Simulation summary

r2SCAN predicts that Li4MgCdSn2 (P-4m2, no. 115) has a NN Li–Cd separation of 2.88 angstrom, a smallest lithium–lithium separation d_min of 2.88 angstrom, a NN Li–Sn separation of 2.91 angstrom and a NN Mg–Sn separation of 2.91 angstrom.
r2SCAN+U predicts that Na2PuBr6 (Pnnm, no. 58) has a saturation magnetisation μ_0M_s of 0.15 T.
r2SCAN gives VCr2Si6 (C222, no. 21) an occupation n_3d per V atom of 4.3, a DOS-weighted average of E − E_F over occupied V 3d states of -2.14 eV, an occupation n_3d per Cr atom of 5.6, a DOS-weighted average of E − E_F over occupied Cr 3d states of -2.25 eV, an occupation n_3p per Si atom of 2.7 and a DOS-weighted average of E − E_F over occupied Si 3p states of -5.20 eV.
r2SCAN gives ordered Ta0.5Nb0.5Fe2 (F-43m, no. 216) a ħω_p (intraband, unscreened) of 4.11 eV, a lowest-energy plasmon of 20.29 eV, a solar absorptance of an opaque sample of 39 %, a fraction of daylight transmitted by a 10-nm-thick film of 15 % and an absorptive part ε_2 of the interband dielectric function averaged from 800 to 2500 nm of 42.
r2SCAN gives PdGaCrO6 (P42nm, no. 102) a site-averaged Cr spin moment (incl. induced contributions) of 1 μB.
r2SCAN+U shifted to the HSE06 gap predicts that SrCaCr(PO4)2 (P-1, no. 2) has a refractive index in the long-wavelength limit of 1.68, an optical permittivity ε_opt of 2.83, a n(589 nm) of 1.70, a zero-frequency electronic birefringence Δn(0) of 0.020, a 589 nm birefringence of 0.023 and a V-number of 63.
r2SCAN predicts that Na2LaCeSn2 (P-6m2, no. 187) has a net magnetic moment μ of 0.00 Bohr magnetons per atom.
r2SCAN+U+rVV10 shifted to the HSE06 gap predicts that CeVBr6 (C2/m) has a refractive index in the long-wavelength limit of 2.35, an optical permittivity ε_opt of 5.51, a zero-frequency electronic birefringence Δn(0) of 0.715, a 589 nm birefringence of 1.479, a direct optical absorption onset E_onset at 1 μm⁻¹ of 1.71 eV and a calculated absorption onset relative to the band gap of 0.09 eV.